amorphous SiO2 with 2.1 OSiMe3 and 2.1 OH per nm², F atom (in F5Mo; bonded to Mo; one of 5 alike) of reacted MoF6 (split into CH3F5Mo (with CH3 from the slab, with no bond to the surface) and F (on Si)), coverage 0.69 per nm²
functional: r²SCAN on r²SCAN+rVV10 geometries
remark: one small patch, and a learned potential made the glass; the surface is metastable, as it has a lower form; other products may be lower
F Bader charge (ground state): -0.55 e
range of initial-state F 1s core-level shifts among like atoms (max − min): 0.17 eV